DFT results

Task: estimate the DFT-r2SCAN result for an In atom (with a share of the trapped electrons; neighbours O at 2.13, 2.20, 2.24, 2.39 and 2.42 Å; nearest metal Zn at 2.60 Å; 3.0 Å from the defect) at interstitial H (charge -1; as a hydroxyl; nearest metals Zn at 2.5 Å, Zn at 2.5 Å, Zn at 2.6 Å, Zn at 2.7 Å and In at 2.9 Å) in amorphous In-Zn oxide (In:Zn = 1:5) (remark: a learned potential made the glass; it may ionize in a larger cell; metals trap two of the electrons, and in HSE06 such forms are almost never as stable as charge +1; includes a lasting rearrangement of the glass).
Answer: Δns in the atomic sphere relative to the same atom without the defect 0.10

Task: estimate the DFT-r2SCAN result for a Ga atom (with a share of the trapped electrons; neighbours O at 1.85, 1.90 and 1.95 Å; nearest metal Ga at 2.39 Å; 1.49 Å from the defect) at an O vacancy (charge 0; the missing O was bonded to 3 Ga; nearest metals Ga at 1.5 Å, Ga at 1.6 Å, Ga at 2.8 Å, Ga at 3.1 Å and Ga at 3.7 Å) in amorphous gallium zinc oxide with an atomic Ga:Zn ratio of 5:1 (remark: a learned potential made the glass).
Answer: Δns in the atomic sphere relative to the same atom without the defect 0.10